{"compound": "tetragonal Fe2AgGe", "space_group": "I4/mmm, no. 139", "method": "r2SCAN", "magnetic moment [μB/atom]": 0.00}
{"compound": "Sc2SnTe5", "space_group": "C2/m", "method": "r²SCAN+rVV10", "density ρ [g/cm^3]": 5.58, "signed distance to the hull of all other phases (positive above) [meV/atom]": 70, "crystal binding energy relative to isolated atoms [eV per atom]": 3.96, "N(EF) [per eV per atom]": 0.26}
{"compound": "Cs4BaI6", "space_group": "R-3c", "method": "r2SCAN", "ΔEf [eV per atom]": -1.87}
{"compound": "Mo3C2H", "space_group": "P63/mmc", "method": "PBEsol", "cell volume per atom [Å³ per atom]": 9.7}